Compound & Space group & System & Functional & Remark & Result \\
\hline
gaseous Si(tBu)Cl2 & - & name: (tert-butyl)dichlorosilicon & G0W0@ωB97X-D3(BJ)//ωB97X-D3(BJ) & not checked against measurements & binding energy of occupied level 19 (counted from the highest, with levels of like energy grouped) 25.5 eV; binding energy of occupied level 20 (counted from the highest, with levels of like energy grouped) 25.9 eV \\
hydroxylated wurtzite ZnO(0001), with 5.6 bridging OH per nm² & - & reaction OH* + H2S → SH* + H2O (surface group's replacement), 1.08 nm² cell & r²SCAN+rVV10 & the polar slab has an unscreened field; the saddle covers only a later part of the step & Bader charge of the reacting S atom at the transition state -0.51 e \\
thermally activated (plasma-free) ALD of RuAl on RuAl(100) with Al termination, exposures in the order RuH2(PF3)4, Al(CH3)3, H2 & - & doses: 10 Pa for 2 s then 100 Pa for 10 s then 100 Pa for 10 s, with 5 s purges & a mean-field microkinetic model on RPBE//rev-vdW-DF2 (worse than guessing on published processes) & this model missed its lab check; growth from the precursor alone may be false; no growth of RuAl; that may be false, as this functional puts deposition too far uphill & net Al growth per cycle (300 °C) 0.054 atoms/nm² \\
clean W(110) surface & - & band of the in-plane vibration of H bonded to three W (the lower in wavenumber of 2 such; 2 modes per cell) at the reacting site after the step aniline → NHPh* + H* (aniline dissociates at a bond to H), 1.1 nm² cell & r²SCAN+rVV10 & the product may have lower forms & share of the named motion in the band 42 % \\
Mo(Ga) Σ3 (112)/[1-10] symmetric tilt grain boundary, bcc Mo host with Ga at the boundary & - & one solute atom per 0.73 nm² & r²SCAN & not checked against measurements & free-surface segregation energy from a substitutional site in bulk Mo (negative if bound) (solute at its most stable site on either fracture surface) -1.40 eV \\
diamond cubic Si & Fd-3m & interstitial Ti, charge 0, spin 1, about C3v symmetry, nucleus: Si with 4 Si at 2.36 Å, 5.96 Å from the atom with the most spin, mean of 3 alike & DD-PBE0 on HSE06 geometries & the ground state is unsure & net spin on the atom (in its Voronoi cell) 0.001 electrons \\
AlN(10-10) passivated with one OH group on every outermost Al and one H atom on every outermost N & - & band of the O-H stretch of weakly hydrogen-bonded OH bonded to Al (3 modes per cell) at the reacting site before the step O-H* + Hf(NMe2)4 → O-Hf(NMe2)3* + HNMe2, 0.9 nm² cell & GGA-PBEsol & not checked against measurements & infrared intensity (per cell, field normal to the surface) 37 km/mol \\
2×2 Al adatom structure of clean AlN(000-1) & - & neutral As atom on N's site, 1.00 nm² cell & r²SCAN+rVV10 & - & Bader charge of the As atom (in the top atomic layer (a site that bears an adatom)) -2.17 e; Bader charge of the As atom (in the top atomic layer (a threefold site)) -2.12 e; Bader charge of the As atom (in the third atomic layer) -2.22 e; Bader charge of the As atom (in the fifth atomic layer) -2.29 e \\
clean Ti(0001) surface & - & C atom (in C3H7Si; bonded to 2 H and Si, and to 3 Ti of the surface; one of 2 alike) of reacted SiMe3Cl (split into C3H7Si (on Ti), 2 × H (on Ti) and Cl (on Ti)), coverage 0.84 per nm² & PBEsol ΔSCF on r²SCAN+rVV10 geometries & its lab check passed, but had no case like this; other products may be lower & core-level C 1s binding energy (from the Fermi level, calibrated to one measured line) 283.72 eV \\
beta-gallium oxide & - & complex of an O-site vacancy and Li incorporated on the Ga sublattice, charge +2, spin 1, on the Ga site with 4 O at a mean 1.84 Å and the O site with 3 Ga at a mean 1.91 Å, about Cs symmetry, nucleus: Ga with 4 O at 1.83 to 1.87 Å, 3.31 Å from the atom with the most spin, mean of 2 alike & r²SCAN on HSE06 geometries & the isotropic part lacks core polarization; in a test radical the isotropic part was over 25% off the all-electron value & isotropic ⁶⁹Ga hyperfine coupling a -12.7 MHz; axial ⁶⁹Ga hyperfine coupling b (A∥ = a + 2b) 0.35 MHz \\
a-Ga-Zn-O (cation ratio Ga:Zn = 2:1) & - & Ga atom (bonded to 4 O; 3.55 Å from the defect) at an O vacancy holding one H (charge +1; as H on metal; the missing O was bonded to 2 Ga and 1 Zn; nearest metals Ga at 1.7 Å, Zn at 2.0 Å, Ga at 2.5 Å, Zn at 2.9 Å and Ga at 3.1 Å) & r²SCAN & such values missed their lab check; a learned potential made the glass; includes a lasting rearrangement of the glass & quadrupole coupling C_Q of ⁷¹Ga 10.9 MHz; field-gradient asymmetry η 0.29 \\
hexagonal germanium dioxide & - & complex of F incorporated on the O sublattice and F incorporated on the O sublattice, charge 0, atom: Ge with 2 O at 1.76 to 1.78 Å, 1 F at 1.78 Å and 1 Ge at 2.46 Å, 1.1 Å from the defect & PBEsol ΔSCF on r²SCAN geometries & such values missed their lab check & core-level Ge 2p binding-energy shift (relative to the perfect crystal) -0.13 eV \\
ZrN & Fm-3m & Os migration by the vacancy mechanism, on Zr's site, paired with a vacancy of Zr, rich limits set by the pure elements or spontaneous vacancies, ignoring other compounds & optB86b-vdW on r²SCAN geometries & the same calculation in r2SCAN missed its lab check; a structure wasn't relaxed in its final electronic state; diffusion in real samples may be far faster & activation energy of diffusion with equilibrium vacancies (Zr-rich) 5.53 eV; activation energy of diffusion with equilibrium vacancies (N-rich) 2.71 eV \\
InP (indium phosphide) & - & Nb incorporated on the In sublattice, net spin 1 μB at charge +1 and 2 μB at charge 0 & HSE06 & - & mass-weighted displacement ΔQ between the charge states (+1/0) 1.41 amu^½ Å; largest displacement of an atom between the charge states (+1/0) 0.05 Å \\
hydroxylated m-HfO2(-111) with 2.3 terminal OH, 2.3 bridging OH and 2.3 H2O per nm² & - & O atom (bonded to Mo, and to Hf of the surface) of intact adsorbed MoO2Cl2, coverage 0.76 per nm² & r²SCAN ΔSCF on r²SCAN+rVV10 geometries & not checked against measurements; a bond of the surface opens & core-level O 1s binding-energy shift (relative to O bonded to Mo in gaseous MoO2Cl2) -2.66 eV; initial-state part of the O 1s shift (relative to O bonded to Mo in gaseous MoO2Cl2) -1.13 eV; final-state (screening) part of the O 1s shift (relative to O bonded to Mo in gaseous MoO2Cl2) -1.53 eV \\
Ge-doped cubic BN (F-43m) with 3.12% of the N sites substituted (2.7×10²¹ cm⁻³) & - & periodic array of neutral dopants, at the undoped r2SCAN lattice, site symmetry 3m, no spin-orbit coupling & LAK on r²SCAN geometries & not checked against measurements; another form is close in energy, and other methods may prefer it & share of the conduction band edge on Ge 3.9 %; spin splitting of the conduction band edge (minority minus majority) 0.045 eV \\